First-principles data

Within rigid-ion Morse (force field), SnGeSi2O8 (P3m1) is found to have a volume of 21 Å^3/atom.